Computed values

Co₂FeCd [No. 225] / PBE / atomic volume: 13.3 Å3/atom
SrLuNi2O5 [Pmma] / PBE+U / maximum site-projected spin moment: 1.590 μ_B
TaSiC2 [P-4m2] / RPBE (remark: without LO-TO splitting) / maximum zone-center phonon frequency (no LO-TO splitting): 706 1/cm
GeSiCSn [Pmn21], -1.5% uniaxial strain along [100] / rSCAN / electronic density of states near the Fermi level (within about 0.2 eV): 0.277 states/eV per atom